Simulation summary

1. Au2BiAsO8 in C2, +1% uniaxial strain along [100]: DFT (PBE) lattice constant a 8.551 Å, lattice constant b 7.207 Å, lattice constant c 6.736 Å, density 6.467 g/cm³, mean distance to the nearest neighbour 1.921 Å, shortest distance from As to its first shell of neighbours 1.787 Å
2. tetragonal Ni6CuAl in P4/mmm, #123: DFT (PBEsol) lattice constant a 3.502 Å, lattice constant c 7.013 Å, density 8.548 g/cm³, mean distance to the nearest neighbour 2.470 Å, shortest distance from Cu to its first shell of neighbours 2.468 Å, longest distance from Cu to its first shell of neighbours 2.476 Å
3. tetragonal NaMo2O4 in I41/amd, #141: DFT (PBEsol) lattice constant a 6.648 Å, lattice constant c 7.287 Å, density 5.752 g/cm³, mean distance to the nearest neighbour 2.085 Å
4. ordered WSe0.5Te1.5, 2D sheet, uniaxial ΔL/L0 = +0.75% along the in-plane direction orthogonal to a shortest lattice vector: DFT (PBE) lattice constant a 3.485 Å, lattice constant b 6.083 Å, mean distance to the nearest neighbour 2.646 Å, height between the outermost atoms 3.695 Å, shortest distance from Se to its first shell of neighbours 2.557 Å, longest distance from Se to its first shell of neighbours 2.565 Å